Computed values

Task: estimate the r2SCAN meta-GGA result for Au₄Pt₂Ge (I4/mmm, #139).
Answer: net magnetization 0.00 μ_B/atom

Q: What does r2SCAN meta-GGA give for MoPd₂O₄ (C2/c, #15) (spin-orbit: if heavy)?
A: The r2SCAN square-wire resistivity ρ (w = 8 nm, T = 300 K, any SOC correction included) is 20.3 μΩ-cm.